DFT results

RhCoHf2Sb2 in Pm, monoclinic / r2SCAN meta-GGA / mean Bader basin volume V_Bader of Hf: 14.6 Å^3 / mean Bader basin volume V_Bader of Co: 16.0 Å^3 / mean Bader basin volume V_Bader of Rh: 21.2 Å^3 / mean Bader basin volume V_Bader of Sb: 25.0 Å^3
Pt4Mg9Y11 in Cmmm, orthorhombic / r2SCAN meta-GGA / magnetization M: 0.0 μB/atom